Computed values

When Ba2SrO3 in P-3m1 is calculated with PET-MAD-S 1.6+D3(BJ) (machine-learned potential), the bulk modulus is 80 GPa.